Calculated properties

Within r2SCAN+rVV10, a C atom (bonded to 3 H and N; one of 2 alike) of intact adsorbed HNMe2 on Al2O3 (amorphous, bare surface) (adsorbed at a surface density of 0.90 × 10¹⁴ per cm²) (remark: one small patch, and a learned potential made the glass) is found to have a r(C-H) of 1.09 angstrom, a r(C-N) of 1.48 angstrom and a Δz above the uppermost heavy atom of the adsorbate-free surface of 1.7 angstrom.

Within r2SCAN+rVV10, a C atom (in C5HF6O2; bonded to H and 2 C) of reacted hexafluoroacetylacetone (enol) (split into C5HF6O2 (on Sn) and H (on O)) on clean rutile-SnO2(110) slab (adsorbed at a surface density of 0.78 × 10¹⁴ per cm²) (remark: other products may be lower) is found to have a r(C-H) of 1.08 angstrom, a min. C-C bond distance of 1.38 angstrom, a longest C–C bond of 1.39 angstrom and a Δz above the uppermost heavy atom of the adsorbate-free surface of 2.0 angstrom.

Within r2SCAN+rVV10, a C atom (bonded to 3 H and N; one of 2 alike) of intact adsorbed SiMe3(NMe2) on clean Si(111)(2×2), adatom–rest-atom model (adsorbed at a surface density of 0.65 × 10¹⁴ per cm²) (remark: the real surface's full reconstruction is left out) is found to have a r(C-H) of 1.09 angstrom, a r(C-N) of 1.49 angstrom and a Δz above the uppermost heavy atom of the adsorbate-free surface of 2.3 angstrom.

A C atom (in C7H18NSi, which has no bond to the surface; bonded to 3 H and Si; C-Si 1.85 Å; one of 2 alike) of reacted trimethyl(pyrrolidino)silane (turned into C7H18NSi (with H from the slab, with no bond to the surface)) on hydroxylated anatase TiO2(001), with 4.7 terminal OH per nm² (coverage 0.78 per nm²) was studied in r2SCAN+rVV10 (remark: the real surface's full reconstruction is left out; other products may be lower), where its r(C-H) equals 1.09 angstrom and its Δz above the uppermost heavy atom of the adsorbate-free surface equals 2.8 angstrom.